{"formula": "WTeO6", "sg": "R-3", "xc": "PBEsol with ACBN0's U's", "site-averaged ACBN0 Hubbard correction U for the p manifold of the anion with the highest electronegativity [eV]": 8.3}
{"formula": "K2BiNbO6", "sg": "Pmc21", "xc": "PBEsol with ACBN0's U's", "site-averaged ACBN0 Hubbard correction U for the p manifold of the anion with the highest electronegativity [eV]": 7.7}